* AgBi6O4(AsO4)4 (space group P-1): r2SCAN average volume per atom 14.4 Å3/atom
* YbAg₂ (space group Imma, orthorhombic): r2SCAN Yb 5d PDOS at E_F (states/eV/Yb atom) 0.47, Yb 4f PDOS at E_F (states/eV/Yb atom) 0.76, Ag 4d PDOS at E_F (states/eV/Ag atom) 0.029
* Mg₆NiCu₅ (space group Immm, orthorhombic): r2SCAN shortest Mg–Ni distance 2.65 Å, shortest Mg–Cu distance 2.67 Å
* ZrSnGe (space group Cmcm, orthorhombic): r2SCAN D(E_F) 0.25 per eV per atom